Within HSE06 on r2SCAN geometries, the intrinsic stacking fault on (111) in GaSb in F-43m (repeated every 50 Å) is found to have a theoretical bandgap of the fault-free crystal of 0.764 eV.